Simulation summary

We ran r2SCAN+rVV10 on CaCdO2 [R-3m] and found that its magnetic moment is 0.00 μB per atom.

When Ag5MgLi5Sb4 [Pm, no. 6] is calculated with r²SCAN, the magnetic moment is 0.00 μB per atom.

When Be5MgN4 [P2/m, no. 10] is calculated with HSE, the magnetic moment is 0.00 μB per atom.

When the (0001) surface of PtBe4Al [R-3m] is calculated with r²SCAN, the surface energy is 1.61 J/m².